At the r2SCAN meta-GGA level, neutral antisite arsenic on the phosphorus sublattice (As_P) in tetragonal ordered AlP0.25As0.5Sb0.25 in #111 (periodic cell with 64 atoms) shows a mean outward displacement of first-shell atoms from the defect site of 0.064 Å and a greatest distance moved by any host atom of 0.064 Å.